Simulation summary

Within HSE06, H in an interstitial position complexed with a Sn-for-Hf substitution in m-HfO2 (μ_tot(q = 0) = 1 μB, μ_tot(q = -1) = 0 μB, q = -1 in a metastable atomic configuration) (remark: one charge is never the lowest (negative U)) is found to have a ΔQ in the one-dimensional configuration coordinate diagram (0/-1) of 1.96 amu^½ Å and a maximum displacement of any atom between the q = 0 and q = -1 geometries of 0.18 Å.
hydrogen interstitial defect in amorphous In-Ga-Zn oxide of metal composition In:Ga:Zn = 4:2:3 (independent structural model 2 with 168 atoms) was studied in HISS + transition-state theory with r²SCAN prefactors (remark: a learned potential made the glass; the activation energy is too high, to judge by measurements), where its log10 of the diffusion prefactor in cm²/s (charge +1, 100 to 400 °C) equals -0.9.
RuO2 (P42/mnm) (rutile-type structure, in tension along [110], other stresses relaxed) was studied in PBEsol (remark: past the first instability in r2SCAN), where its true stress at 4.4% tensile strain equals 16.8 GPa, its true stress at 5% tensile strain equals 18.6 GPa, its true stress at 6.2% tensile strain equals 21.0 GPa, its true stress at 6.9% tensile strain equals 21.3 GPa, its true stress at 7.2% tensile strain equals 21.0 GPa and its true stress at 7.5% tensile strain equals 12.9 GPa.
Within rev-vdW-DF2, a 6-atom Nb cluster on monolayer 1T-PtSe2 (lowest form found, unreacted with the surface) (remark: the same calculation in r2SCAN+rVV10 missed its lab check; a much lower form may have been missed; a larger cell may hold a lower, longer shape; rests on an intact structure that is metastable against reacting with the surface; the flat form isn't level) is found to have a ΔE per atom relative to bulk metal of 1.99 eV and a fragmentation energy into adsorbed clusters of 3 and 3 atoms of 2.30 eV.
interstitial H near the interface of amorphous HfO2 on monolayer WS2 (0.4 Å into the monolayer WS2 from interface 2, bonded to 1 O at charge +1, bonded to 1 Hf at charge -1) was studied in r²SCAN+rVV10 (remark: one site in one model; the same calculation in HSE06 missed its lab check), where its defect effective U parameter centered on charge state 0 equals -4.05 eV.
An O atom (bonded to 2 Ga and 2 Zn; 3.89 Å from the defect) at interstitial H (charge +1; as a hydroxyl; nearest metals Zn at 2.3 Å, Zn at 2.4 Å, Zn at 2.4 Å, Ga at 2.6 Å and Zn at 3.1 Å) in amorphous ternary oxide containing gallium and zinc in a mole ratio of 1 to 5 was studied in r²SCAN (remark: such values missed their lab check; a learned potential made the glass; includes a lasting rearrangement of the glass), where its ¹⁷O C_Q equals 3.10 MHz and its electric-field-gradient (EFG) asymmetry η equals 0.73.
solid In2(C7H16NO)2(tBu)4 (C7H16NO has SMILES CC(C)(C)NCCC[O-]) (molecular crystal, space group C2/c, 4 formula units per primitive cell, hypothetical packing copied from the Ga analogue, an ordered model of a disordered crystal) was studied in rev-vdW-DF2, where its ρ equals 1.312 g/cm3 and its unit cell dimension along the unique axis equals 11.388 Å.
Within r²SCAN, an O atom (bonded to 3 Ga; 3.97 Å from the defect) at two interstitial H from a split H2 (charge 0; as one H on metal and a hydroxyl; the metals nearest to either H are Ga at 1.6 Å, Ga at 2.4 Å, Ga at 2.5 Å, Zn at 2.8 Å and Ga at 3.0 Å) in amorphous Ga-Zn oxide (Ga:Zn = 5:1) (remark: such values missed their lab check; a learned potential made the glass) is found to have a ¹⁷O C_Q of 5.21 MHz and an electric-field-gradient (EFG) asymmetry η of 0.65.